First-principles data

DD-RSH-CAM predicts that interstitial Co (Co_i) in tetragonal TiPbO3 has a nearest-neighbor Co-O distance (charge state -1) of 1.96 angstrom.
HSE06 gives a Co dopant on a Zr site (CoZr) in ordered Hf0.5Zr0.5O2 (space group P-1, no. 2) (ordered phase of the alloy) a nearest-neighbor Co-O distance (charge state +1) of 1.73 angstrom, a displacement of Co from the lattice site in charge state +1 of 0.40 angstrom, a nearest-neighbor Co-O distance (charge state 0) of 1.94 angstrom, a displacement of Co from the lattice site in charge state 0 of 0.11 angstrom, a nearest-neighbor Co-O distance (charge state -1) of 1.90 angstrom and a displacement of Co from the lattice site in charge state -1 of 0.16 angstrom.